Calculated properties

We ran hybrid DFT (HSE06) on a Sb-for-B substitution in zinc-blende boron arsenide (neutral charge state) (remark: rough, as its electronic state depends on the k-points) and found that its distance between Sb and its 4 nearest As neighbours is 2.50 angstrom.
We ran r2SCAN-D4/SMD//B3LYP-D4 with no outer waters on the solution-phase exchange [Ge(HO$_2$)(OH)$_4$]⁻ + H$_2$O$_2$ ⇄ [Ge(HO$_2$)$_2$(OH)$_3$]⁻ + H$_2$O (solvent: water) (ligand, in any protonation state: peroxide) (remark: not checked against measurements, and ωB97M-V/SMD's mean absolute error on binding constants is 8.1 log units) and found that its logarithm of the equilibrium constant (log_10 K) at 25 °C is 0.5.
When the decomposition of surface-bound CH$_3$CO to surface-bound CH$_3$C and oxygen adatom on Ru(0001) is calculated with rev-vdW-DF2 (remark: this method missed its lab check), the intrinsic activation energy of the surface step, from the adsorbed reactant is 0.81 eV.
When an O atom (in C2F3O2; bonded to C; accepting 2 H bonds from O) of reacted CF3COOH (split into C2F3O2 (on Zr) and H (on O)) on hydroxylated monoclinic ZrO$_2$(-111) surface (4.5 bridging OH/nm²) (areal coverage of 0.75 per square nanometer) is calculated with HSE06 ΔSCF on r2SCAN+rVV10 geometries (remark: its lab check passed, but had no case like this; other products may be lower), the E$_B$(O 1s) (adsorbate-free surface E$_{vac}$ = 0, calibrated to one experimental line) is 537.10 eV and the binding energy offset of the oxygen 1s photoemission peak from the substrate's own peak is 2.46 eV.
We ran r2SCAN+rVV10 with HSE06 band edges on a Mg-for-Ga substitution in zinc-blende gallium antimonide (remark: this method missed its lab check) and found that its maximum stable charge state is 0.00 e and its lowest thermodynamically stable charge state is -1 e.
We ran r2SCAN+rVV10//rev-vdW-DF2 on the decomposition of surface-bound PF$_2$O to surface-bound PFO and fluorine adatom on Mo(110) (remark: the same calculation in rev-vdW-DF2 missed its lab check) and found that its intrinsic activation energy of the surface step, from the adsorbed reactant is 0.52 eV.
When gaseous SiEtF2 (name: ethyldifluorosilicon) is calculated with binary-encounter-Bethe (BEB) theory on Hartree-Fock orbitals with an ωB97M-V threshold (remark: not checked against measurements), the maximum total ionisation cross section by electron impact is 9.56 Å² and the peak position of the electron-impact ionization cross section is 86 eV.
We ran r2SCAN+rVV10 on a top Zr atom (originally bonded to 6 O) carrying 3 CF3COO (the surface has 3 H on its O atoms) on adsorbate-free m-ZrO$_2$(-111) (1.33 nm² slab cell) (remark: a state may be metastable) and found that its Bader charge on Zr is 2.72 e, its total Bader charge of the ligands is -2.33 e, its outward relaxation of the Zr atom is 0.16 angstrom, its shortest surface bond of the Zr atom is 2.11 angstrom and its number of surface atoms still bonded to the Zr atom is 5.
We ran DFT (r2SCAN) on aluminum arsenide (F-43m) (stretched along [111], otherwise unconstrained) and found that its lowest phonon frequency at 15% tensile strain (small-supercell wavevectors, translational modes excluded, negative if imaginary) is 2.59 THz.
When Al(CH$_3$)$_2$Cl* → Al(CH$_3$)Cl* + CH$_3$* on Al-terminated θ-CuAl$_2$(001) is calculated with harmonic transition-state theory on rev-vdW-DF2 (remark: this method missed its lab check on barriers), the log10 of the forward rate constant in s⁻¹ at 200 °C is 8.2, the log10 of the forward rate constant in s⁻¹ at 300 °C is 8.8, the log10 of the forward rate constant in s⁻¹ at 400 °C is 9.3, the log₁₀(k_−1/s⁻¹), reverse step, per site with θ = 1 for each reacting adsorbate, T = 300 °C is 8.0 and the reactive sticking coefficient at 300 °C (log10) is 0.0.
When the reaction [MoO$_2$(OH)$_2$(H$_2$O)] + C$_3$H$_4$O$_4$ ⇌ [MoO$_2$(C$_3$H$_3$O$_4$)(OH)(H$_2$O)] + H$_2$O in aqueous solution (ligand, in any protonation state: malonate) is calculated with r2SCAN-D4/SMD//B3LYP-D4 with 12 explicit outer waters (remark: not checked against measurements, and ωB97M-V/SMD's mean absolute error on binding constants is 1.8 log units), the logarithm of the equilibrium constant (log_10 K) at 25 °C is 2.5.
We ran rev-vdW-DF2 on the band of the symmetric Si-H stretch of SiH2 bonded to I and O (one mode per cell) at the reacting site after the step O-H* + SiH2I2 → O-SiH2I* + HI on α-cristobalite SiO$_2$(101) slab bearing 4.9 single silanols (≡Si-OH) per square nanometer of surface (1.6 nm² per periodic cell) (remark: not checked against measurements; the product may have lower forms) and found that its out-of-plane IR intensity per cell is 5.5 km/mol.
We ran DFT (r2SCAN) on P on Al's site in ScAl7N8 (Cm) (an ordered alloy, on the 2a site with 4 N neighbours at a mean 1.91 Å) and found that its Q$_{Bader}$(P), q = +2 is 3.45 e, its Q$_{Bader}$(P), q = 0 is 1.93 e, its Q$_{Bader}$(P), q = -1 is 1.26 e, its Q$_{Bader}$(P), q = -2 is 0.61 e and its Q$_{Bader}$(P), q = -4 is -0.81 e.
When Ir interstitial in a-Ir$_{45}$Ta$_{55}$ (atom relaxed after insertion at the largest voids, unweighted mean over sites) is calculated with DFT (r2SCAN) (remark: a learned potential made the glass), the atoms-in-molecules (AIM) charge on Ir in its relaxed site is -1.28 e, the Bader volume of Ir at its equilibrium site is 19.0 Å3, the on-site magnetic moment of iridium in its relaxed configuration is 0.0 Bohr magnetons and the first-neighbour distance of the Ir atom at its local energy minimum is 2.53 angstrom.
When a N-for-O substitution paired with H in an interstitial position in bixbyite indium oxide (charge 0, C1 symmetry, local vibrational mode: the highest of 4, mainly a stretch of N-H) is calculated with HSE06 at r2SCAN's lattice, the ω$_{harm}$ is 3376 cm^-1.
When the reaction O(surface) + 2 HCl(g) → 2 Cl(surface) + H2O(g) on chlorine-modified α-Al$_2$O$_3$(0001) (0.7 O/nm² of the bare surface replaced, each by 2 Cl) (1.37 nm² slab cell) is calculated with RPBE//r2SCAN+rVV10 (remark: not checked against measurements), the coverage-averaged reaction energy, 0 → this coverage is -2.00 eV.
We ran LAK on r2SCAN geometries on a Ga atom (bonded to 4 O; 2.71 Å from the defect) at an O vacancy holding one H (charge -1; as H on metal; the missing O was bonded to 1 In, 1 Ga and 2 Zn; nearest metals Zn at 1.6 Å, In at 2.0 Å, In at 2.2 Å, Zn at 2.3 Å and Ga at 3.0 Å) in amorphous oxide with a metal composition of In:Ga:Zn = 4:2:3 (remark: such values missed their lab check; a learned potential made the glass; it may ionize in a larger cell; metals trap two of the electrons, and in HSE06 such forms are almost never as stable as charge +1) and found that its ⁷¹Ga QCC (C_Q) is 20.3 MHz.
We ran B2GP-PLYP-D3(BJ)//ωB97X-D3(BJ) on the gas-phase ion-pair formation e⁻ + C6F5 → C6F4⁺ (SMILES Fc1c#cc(F)c(F)c1F) + F⁻ + e⁻ (parent molecule: pentafluorophenyl radical) (remark: not checked against measurements) and found that its thermochemical threshold at 0 K is 10.19 eV.
When the reaction SiH2Cl* → SiH* + HCl(g) (elimination from an adsorbed fragment; the group's Cl leaves with one of its own H atoms) at the two atoms of one dimer (Si-SiH2Cl and Si-H) on otherwise H-covered Si(001)-2×1 (2.36 nm² cell) is calculated with HSE06-D3(BJ)//r2SCAN+rVV10 (remark: not checked against measurements), the E$_a$ from the start of the path is 2.91 eV and the reverse barrier from the adsorbed products is 0.38 eV.
When a Cr-for-Zr substitution in rock-salt zirconium nitride (Fm-3m) is calculated with DFT-PBEsol (remark: not checked against measurements), the isotropic elastic dipole (positive for lattice expansion) is -9.2 eV.
When oxygen vacancy with 2 incorporated hydrogen atoms near the interface of amorphous HfO$_2$ on amorphous In$_3$GaZn$_2$O$_8$ (a-In$_3$GaZn$_2$O$_8$ side of interface 1, d = 0.5 Å) is calculated with DFT (r2SCAN) (remark: one site in one model; a lower structure may be missing; the passivant doesn't stay bonded at the defect; a nearby site is lower; a lower state of another sort isn't counted; includes a wider rearrangement of the stack; not checked against measurements), the E$_B$ (bound if positive) relative to 2 separate interstitial H atoms at 6.3 Å in a-In$_3$GaZn$_2$O$_8$, for E$_F$ = E$_{VBM}$(a-In$_3$GaZn$_2$O$_8$) is -1.30 eV.
When the gas-phase reaction MoBr2 → MoBr + Br is calculated with CCSD(T)//PBE0-D3(BJ), the bond dissociation enthalpy at 298 K is 320.3 kJ/mol.
We ran PW6B95-D3(BJ)//ωB97X-D3(BJ) on the gas-phase reaction CH3CH2SH + SiCl(OSiH3)3 → HCl + Si(OSiH3)3(SCH2CH3) (second reactant: a molecular model of a chloride; surface modeled: silica) (remark: not checked against measurements) and found that its enthalpy of reaction at 298 K is 36.6 kJ/mol.
When the reaction S-H* + HfCl4 → S-HfCl3* + HCl (first ligand exchange) on Ge(100)-(2×1) with each dimer carrying SH on one atom and H on the other, SH always on the same side of the row (in-plane supercell area 1.28 nm²) is calculated with rev-vdW-DF2//r2SCAN+rVV10 (remark: r2SCAN+rVV10 missed its lab check on barriers; no saddle was found), the E$_a$ (relative to the adsorbed state) is 0.94 eV and the ΔE‡_overall, largest rise from any state to a subsequent one, desorption step included is 0.94 eV.